DFT results

PBEsol on r2SCAN+rVV10 geometries run on perovskite superlattice with BaTiO3 and BaSnO3 layered parallel to the (001) plane, 1 and 1 cation planes in turn, stress-free, space group Amm2, pseudocubic axes a ≤ b (remark: not checked against measurements) finished: average Born effective charge of Sn along the a axis = 4.48 e, average Sn Born charge Z* parallel to b = 4.48 e, mean tin Born dynamical charge along c = 5.10 e, average Born effective charge of O along the a axis = -2.60 e, average O Born charge Z* parallel to b = -2.60 e, mean oxygen Born dynamical charge along c = -2.72 e